First-principles data

Within transition-state theory on r²SCAN+rVV10 (no better than guessing on published processes), the initial uptake of tricarbonyl(cycloheptatriene)molybdenum after the inhibitor acetic acid (100 Pa; a full layer wherever it stays) on bare TiN(100) versus amorphous Al2O3 with 7.2 OH per nm² (precursor at 10 Pa) (remark: this method missed its lab check on sticking probabilities; first steps on ideal surfaces, not a film's selectivity; one patch of a glass that a learned potential made; the slab has a lower form; this approach missed its lab check on selectivity; uptake on Al2O3 is rough; uptake on TiN(100) may be too low) is found to have a log10 of the uptake rate on TiN(100) over that on Al2O3 (150 °C) of -30.4, a log10 of the uptake rate on TiN(100) over that on Al2O3 (250 °C) of -25.1 and a log10 of the uptake rate on TiN(100) over that on Al2O3 (350 °C) of -21.4.